Calculated properties

RPBE//rev-vdW-DF2 gives the surface reaction RuO3_ads → RuO2_ads + O_ads on Ru(0001) with 5.9 × 10¹⁴ cm⁻² of preadsorbed N (simulation cell of 1.02 nm² in the surface plane) (remark: this method puts whole depositions too far uphill) an energy change of the surface reaction, each species adsorbed on its own of -0.40 eV. RPBE//rev-vdW-DF2 gives the reaction Al(CH3)3* + MoO2Cl2* → Al(CH3)3Cl* + MoO2Cl* on Mo(110) (remark: this method puts whole depositions too far uphill; a pose with a barely broken bond is lower) an energy change of the surface reaction, each species adsorbed on its own of 0.22 eV.